Calculated properties

zinc-blende SiGe (space group F-43m)
functional: LDA
shear modulus (Hill average): 62.22 GPa
Young's modulus (Hill average): 150.3 GPa
energy relative to the Imm2 structure: 5.22 meV/atom